formula & space group & system & theory & remark & E$_f$ [eV/atom] \\
\hline
Au$_5$Fe & C2/m, #12 & - & r2SCAN meta-GGA & - & 0.05 \\
Cu$_4$RhMo & F$\bar{4}$3m, #216 & - & SevenNet-l3i5 (machine-learned potential) & - & 0.12 \\
LiSrP & P6$_3$/mmc, #194 & - & HSE06 hybrid DFT & doubtful: it includes the strain energy of another functional's geometry & -1.08 \\
Ga$_2$FeTi$_6$ & P$\bar{6}$2m, #189 & - & HSE06 hybrid DFT & - & -0.22 \\
NaAc2FeS6 & Fm-3m & - & r2SCAN+rVV10 & - & -1.48 \\
AgCrTi$_2$ & P4/mmm, #123 & - & DFT (PBEsol) & - & -0.04 \\
Fe2CoAlC & P4/mmm & - & PET-OMat-S (machine-learned potential) & - & -0.22 \\
ScKSnS4 & Imma & - & r2SCAN meta-GGA & - & -1.23 \\
Mn$_6$CrTi$_5$ & Immm, #71 & - & MACE-MPA-0 (machine-learned potential) & - & -0.27 \\
GaBa$_2$Te$_4$ & P2$_1$/m, #11 & - & DFT (PBEsol) & - & -1.12 \\
Hg$_2$ZrSb & I$\bar{4}$m2, #119 & - & DFT-LDA & doubtful: it includes the strain energy of another functional's geometry & -0.25 \\
CoRhMn$_2$As$_2$ & Pm, #6 & - & DFT (PBE) & - & -0.29 \\
SnAgCuAu & Ama2, #40 & - & DFT (PBEsol) & - & -0.04 \\
InPtSr & Pnma, #62 & - & r2SCAN+rVV10 & - & -0.87 \\
TaWV2S8 & P3m1 & - & DFT-LDA & doubtful: it includes the strain energy of another functional's geometry & -1.06 \\
IrV$_7$ & I4/mmm, #139 & - & DFT (PBEsol) & - & -0.28 \\
Ag2CdGeS3Te & Pm & - & PET-OMAD-S (machine-learned potential) & - & -0.26 \\
ordered Cr$_3$Sn$_{0.5}$Si$_{0.5}$ & P$\bar{3}$, #147 & - & TPSS & doubtful: it includes the strain energy of another functional's geometry & -0.04 \\
AuAg$_5$La$_4$ & Amm2, #38 & - & r2SCAN+SOC & - & -0.38 \\
Bi$_2$Pb$_2$S$_5$ & P$\bar{3}$m1, #164 & ordered, space group P$\bar{3}$m1, 0% unlike pairs & SOGGA & doubtful: it includes the strain energy of another functional's geometry & -0.29 \\
AuNiSn4 & I-4m2 & - & WC & doubtful: it includes the strain energy of another functional's geometry & 0.04 \\
CsRbNiCl5 & Imm2 & - & optPBE-vdW & doubtful: it includes the strain energy of another functional's geometry & -1.50 \\
SrCaF4 & Cmcm & - & r2SCAN meta-GGA & - & -4.08 \\
VTiHfSe$_6$ & P3m1, #156 & - & rev-vdW-DF2 & - & -1.04 \\
ordered In$_{0.2}$Al$_{0.8}$P$_{0.2}$As$_{0.8}$ & R3m, #160 & - & DFT-LDA & - & -0.44 \\
ZnSc$_6$Te$_2$ & P$\bar{6}$2m, #189 & - & OFR2 & doubtful: it includes the strain energy of another functional's geometry & -0.68 \\
Sr4PdAu3 & Pmm2 & - & TM & doubtful: it includes the strain energy of another functional's geometry & -0.56 \\
ScSbIn$_2$O$_6$ & R3, #146 & - & DFT (PBEsol) & - & -1.99 \\
Ni$_4$FeY & F$\bar{4}$3m, #216 & - & DFT (PBEsol) & - & -0.16 \\
ordered TaSe$_{0.75}$S$_{1.25}$ & R3m, #160 & - & rev-vdW-DF2 & doubtful: it includes the strain energy of another functional's geometry & -1.10 \\
ordered Ba$_{0.25}$Sr$_{0.25}$Ca$_{0.5}$ZnGe & C2/m, #12 & - & DFT-LDA & - & -0.57 \\
NaP$_3$O$_4$Br$_2$ & Amm2, #38 & - & PBEsol+D3(BJ) & - & -1.16 \\